Computed values

formula	space group	system	functional	result
C$_{7}$Nb$_{3}$TaTi$_{3}$	R3m, No. 160	N-on-C substitution (site 5 of 7), 14.3% N-doped	GGA-PBEsol	electronic DOS in a window of about ±0.4 eV centered on the Fermi energy 0.324 states/eV per atom
Au$_{2}$Ge$_{3}$Sr$_{2}$	P2$_{1}$/m, No. 11	As-on-Ge substitution (9-fold site), 1/12 substitution	r²SCAN	unit-cell parameter a 4.648 Å; b lattice parameter 7.197 Å; c 10.01 Å; average distance from the dopant site to its 9 nearest neighbors 3.086 Å; ΔV/V (per-atom volumes) 0.960 %
ordered In$_{0.375}$Ga$_{0.625}$P$_{0.875}$As$_{0.125}$	Pmm2, No. 25	Al-on-Ga substitution (site 4 of 5), 1/10 substitution	r²SCAN+rVV10	substitution energy -0.40 eV
Lu3In3Te2Se4	P1	-	HSE	crystallographic density D$_{x}$ 6.499 g/cm³; average nearest-neighbour interatomic distance 2.907 Å; unit-cell parameter a 7.137 Å; b lattice parameter 7.157 Å; c 8.758 Å; mean Se–neighbor distance (3 nearest neighbors) 2.811 Å